Calculated properties

We ran MACE-MPA-0+D3(BJ) (machine-learned potential) on In5Ga3Te4Se4 (P3m1) and found that its bulk modulus B is 25 GPa.
When SrHfS3 (R-3) is calculated with MACE-MPA-0 (machine-learned potential), the bulk modulus B is 55 GPa.
We ran DFT-PBEsol on CaSnC2O6 (R-3) and found that its bulk modulus B is 76 GPa.
When Co2YB2 (Fddd) is calculated with MACE-MPA-0 (machine-learned potential), the bulk modulus B is 162 GPa.